First-principles data

Task: estimate the HSE06 result for V_O with 2 added Cl near the a-SiO2/a-InGaZnO4 interface (0.8 Å deep in a-InGaZnO4, measured from interface 1) (remark: one site in one model; a metastable level; includes a wider rearrangement of the stack; its depth differs with its charge; this method missed its lab check).
Answer: defect level (+2/+1) above EV of a-InGaZnO4 1.22 eV